Zn vacancy near the amorphous HfO₂/amorphous InGaZn₄O₇ interface, at a depth of 2.2 Å in amorphous InGaZn₄O₇ from interface 1 by hybrid DFT (HSE06) (remark: one site in one model; the glass itself may hold the carrier; the defect moves or rebonds away from this site; includes a wider rearrangement of the stack; this method missed its lab check) → Et − Ev (+1/-2), a-InGaZn₄O₇ 1.49 eV
N on O's site near the interface of amorphous Al2O3 on amorphous InGaZn4O7, 6.4 Å into the amorphous InGaZn4O7 from interface 1 by HISS (remark: one site in one model; a nearby site is lower; a lower state of another sort isn't counted; includes a wider rearrangement of the stack; the same calculation in HSE06 missed its lab check) → Et − Ev (+5/+3), a-InGaZn₄O₇ 1.81 eV, Et − Ev (+5/+2), a-InGaZn₄O₇ 1.76 eV